With rev-vdW-DF2, we obtain for hfac* → CF₂C(O)CHC(CF₃)O* + F* on the Ru(0001) surface (hfac: hexafluoroacetylacetonate) (remark: not checked against measurements) a reaction energy (each species adsorbed separately) of -0.45 eV.